Computed values

Q: What does r²SCAN give for Li2NaTaS4 in P-42m (+1.5% biaxial strain in the (001) plane)?
A: The static relative permittivity is 3.6.

Q: What does HSE06+D3(BJ) give for S1 Se3 Sn3 Te2 in P3m1, #156?
A: The computed band gap is 0.00 eV.

Task: estimate the HSE result for LiGa3As2Te2 in P-4m2.
Answer: computed band gap 1.39 eV

Task: estimate the GGA-PBEsol result for Mo2 Pt1 Ti1 in F-43m, #216.
Answer: ΔH_f -0.24 eV atom⁻¹